Calculated properties

When the reaction Hf(NMe2)4 → C8H23HfN4* + H* (by C-H scission; Hf(NMe2)4 = tetrakis(dimethylamido)hafnium) at a full inhibitor layer of 2,2,6,6-tetramethyl-3,5-heptanedione (enol) (bound by Hthd → C11H19O2* + ½ H2; 1.3 per nm²) on bare Cu(111) (1.48 nm² cell, gas at 10 Pa) is calculated with transition-state theory on r2SCAN+rVV10 (remark: not checked against measurements; the inhibitors move aside, over an unknown barrier; with estimated vibrations), the log10(A / s⁻¹) for the reaction from the adsorbed state at 250 °C is 9.9 and the decadic logarithm of the rate coefficient in s⁻¹ for reaction out of the adsorbed state at 250 °C is -0.4.